## rhombohedral AgIn4MnS8 (R3m, #160)
r2SCAN results
nearest-neighbour Mn–S distance: 2.44 Å
nearest-neighbour Ag–S distance: 2.48 Å
nearest-neighbour In–S distance: 2.51 Å

## monoclinic Nb3Se8W (Cm, #8)
r²SCAN+rVV10 results
single-crystal elastic constant C11: 45.7 GPa
single-crystal elastic constant C12: 12.0 GPa
single-crystal elastic constant C13: 14.2 GPa
single-crystal elastic constant C22: 168 GPa
single-crystal elastic constant C23: 45.1 GPa
single-crystal elastic constant C33: 157 GPa

## monoclinic F5NaRh (C2/c, #15)
r2SCAN results
Bader volume averaged over Na sites: 8.2 Å3
Bader volume averaged over Rh sites: 10.8 Å3
Bader volume averaged over F sites: 16.0 Å3

## orthorhombic BrLaO2Sr (Cmcm, #63)
r²SCAN shifted to the HSE06 gap results
n (E ∥ a, λ = 589 nm): 1.94
n (E ∥ b, λ = 589 nm): 1.87
refractive index nc at 589 nm: 1.96

## hexagonal BLaPt2 (P6222, #180)
r2SCAN results
theoretical bandgap: 0.0 eV

## tetragonal LaRu2Sn2 (I4/mmm, #139)
r2SCAN results
electric field gradient Vzz at La: -15.3 ×10²¹ V/m²
La-site field-gradient asymmetry parameter: 0.00
modulus of the lanthanum nuclear quadrupole coupling e²Qq/h: 76.1 MHz
highest NQR transition frequency for La: 16.3 MHz
electric field gradient Vzz at Ru: 1.60 ×10²¹ V/m²
Ru-site field-gradient asymmetry parameter: 0.00

## monoclinic Ni8PtV2 (C2/m, #12)
r2SCAN results
plasma frequency ωp: 2.55 eV
Fermi velocity vF (rms): 1.72 ×10⁵ m/s
ρλ: 14.7 ×10⁻¹⁶ Ω m²
minimum plasma energy ħω_p: 2.25 eV
largest intraband plasma frequency: 2.90 eV
resistivity–mean free path product along the best axis: 12.6 ×10⁻¹⁶ Ω m²

## orthorhombic EuGa2S2Se2 (Cccm, #66)
r²SCAN+rVV10 results
average Bader charge of Eu: 1.52 e
average Bader charge of Ga: 1.19 e
average Bader charge of Se: -0.91 e
average Bader charge of S: -1.04 e

## monoclinic K2O4OsRb2 (C2/m, #12)
r2SCAN results
net magnetic moment μ: 0.0 μ_B/atom

## trigonal O6SrTeZr (P-31c, #163)
r2SCAN results
bandgap pressure coefficient αP: 39.7 meV/GPa
theoretical band gap volume deformation potential: -3.28 eV
theoretical change in the smallest direct energy gap per unit volumetric strain: -3.27 eV
B: 82.7 GPa

## orthorhombic PtZr (Pnma, #62)
r2SCAN results
Fermi-level DOS projected onto Zr 4d orbitals (per eV per Zr atom): 0.86
Fermi-level DOS projected onto Pt 5d orbitals (per eV per Pt atom): 0.13

## orthorhombic Br4KTl3 (Cmmm, #65)
r²SCAN+rVV10 results
electron occupation of the 3p subshell per potassium atom: 6.0
occupied K 3p band centre relative to the VBM: -12.95 eV
electron occupation of the 6s subshell per thallium atom: 1.9
occupied Tl 6s band centre relative to the VBM: -4.00 eV
electron occupation of the 6p subshell per thallium atom: 0.8
electron occupation of the 4p subshell per bromine atom: 5.5

## tetragonal Ag2F6Fr3 (I4/mmm, #139)
r2SCAN results
nearest-neighbour Ag–F distance: 2.22 Å
nearest-neighbour Fr–F distance: 3.05 Å

## monoclinic AuS2Se3Y6 (C2/m, #12)
r2SCAN results
barycentre of the filled part of the S 3p band referenced to the Fermi energy: -5.27 eV

## rhombohedral CrMn3Se6 (R3, #146)
r2SCAN results
plasma frequency ωp: 1.76 eV
Fermi velocity vF (rms): 2.92 ×10⁵ m/s
ρλ: 50.0 ×10⁻¹⁶ Ω m²
minimum plasma energy ħω_p: 1.74 eV
largest intraband plasma frequency: 1.80 eV
resistivity–mean free path product along the best axis: 48.9 ×10⁻¹⁶ Ω m²

## orthorhombic AsCoTa2 (Amm2, #38)
r2SCAN results
modulus of the Co atomic spin moment with SO coupling: 1.07 μ_B

## orthorhombic Al3CrV12 (Pmmm, #47)
r2SCAN results
electric field gradient Vzz at Cr: -0.69 ×10²¹ V/m²
Cr-site field-gradient asymmetry parameter: 0.41
modulus of the chromium nuclear quadrupole coupling e²Qq/h: 2.49 MHz
highest NQR transition frequency for Cr: 1.28 MHz

## tetragonal As3Pt4SnSr2 (P-4m2, #115)
r2SCAN results
imaginary part of the interband dielectric function at 0.5 eV: 70
imaginary part of the interband dielectric function at 0.75 eV: 31
imaginary part of the interband dielectric function at 1 eV: 25
imaginary part of the interband dielectric function at 1.25 eV: 20
imaginary part of the interband dielectric function at 1.5 eV: 16
imaginary part of the interband dielectric function at 2 eV: 11

## rhombohedral BaC2CdO6 (R-3, #148)
r2SCAN results
me* (DOS): 1.7 m0
effective density of states in the conduction band at room temperature: 5.6e+19 cm⁻³
ΔE to next CB: 1.11 eV
effective hole mass: 4.2 m0
density-of-states mass md* for holes: 8.0 m0
300 K effective density of valence-band states NV: 5.7e+20 cm⁻³

## Pu2VCl8 (C2/m)
r²SCAN+U+rVV10 results
Pu atomic magnetic moment μ(Pu): 4.69 μ_B
V atomic magnetic moment μ(V): 2.49 μ_B

## Cu3ZrSe4 (Amm2)
r2SCAN results
wavelength at the reflectance minimum: 390 nm
dip reflectivity R_dip: 25 %

## BiPCl (C2/m)
r²SCAN+rVV10 results
conduction-band effective mass: 0.39 m0

## hexagonal CoGe3La2 (P6/mmm, #191)
r2SCAN results
electron occupation of the 4s subshell per germanium atom: 1.3
barycentre of the filled part of the Ge 4s band referenced to the Fermi energy: -8.85 eV
electron occupation of the 4p subshell per germanium atom: 2.9
barycentre of the filled part of the Ge 4p band referenced to the Fermi energy: -2.89 eV

## monoclinic Ag3MgSe6Y2 (C2/m, #12)
r2SCAN results
reflectivity at 450 nm: 29 %
reflectivity at 550 nm: 22 %
reflectivity at 633 nm: 18 %
reflectivity at 650 nm: 17 %

## Ti3TaIr12 (P4/mmm), 193Ir Mössbauer spectrum
r2SCAN results
⟨δ⟩ relative to Ir metal: 0.68 mm/s

## orthorhombic CuPbSe3Tb (Pnma, #62)
r2SCAN results
shear modulus: 25.7 GPa
modulus of elasticity: 66.1 GPa
Poisson's ratio (μ): 0.29
density: 7.55 g/cc
B: 51.6 GPa
universal anisotropy index A^U: 0.56
observed: CuPbSe3Tb (orthorhombic): density 7.651 g/cm³ (calculated from X-ray cell)

## monoclinic Mo2Pt3Rh3 (Pm, #6)
r2SCAN results
single-crystal elastic constant C44: 83.1 GPa
single-crystal elastic constant C55: 121 GPa
single-crystal elastic constant C66: 75.2 GPa
single-crystal elastic constant C15: 0.6 GPa
single-crystal elastic constant C25: -0.7 GPa
single-crystal elastic constant C35: 2.0 GPa

## monoclinic La2NiSi2 (C2/m, #12)
r2SCAN results
single-crystal elastic constant C11: 124 GPa
single-crystal elastic constant C12: 45.6 GPa
single-crystal elastic constant C13: 49.7 GPa
single-crystal elastic constant C22: 129 GPa
single-crystal elastic constant C23: 44.6 GPa
single-crystal elastic constant C33: 129 GPa

## Sr3AtO7 (Cm)
r2SCAN results
VBM offset between the two spin channels: 0.10 eV
energy separation between the spin-up and spin-down conduction band minima: 0.11 eV

## hexagonal Ga3PtTa2 (P63/mmc, #194)
r2SCAN results
electron occupation of the 5d subshell per tantalum atom: 4.1
barycentre of the filled part of the Ta 5d band referenced to the Fermi energy: -2.23 eV
electron occupation of the 5d subshell per platinum atom: 8.9
barycentre of the filled part of the Pt 5d band referenced to the Fermi energy: -4.52 eV
electron occupation of the 4s subshell per gallium atom: 0.9
barycentre of the filled part of the Ga 4s band referenced to the Fermi energy: -8.23 eV

## tetragonal AlAu3Ga4Y2 (P-4m2, #115)
r2SCAN results
plasma frequency ωp: 4.93 eV
Fermi velocity vF (rms): 7.22 ×10⁵ m/s
ρλ: 15.7 ×10⁻¹⁶ Ω m²
minimum plasma energy ħω_p: 4.05 eV
largest intraband plasma frequency: 5.32 eV
resistivity–mean free path product along the best axis: 14.1 ×10⁻¹⁶ Ω m²

## tetragonal AsCu2PdSe4 (I-4, #82)
r2SCAN results
imaginary part of the interband dielectric function at 3 eV: 7.9
imaginary part of the interband dielectric function at 5 eV: 5.2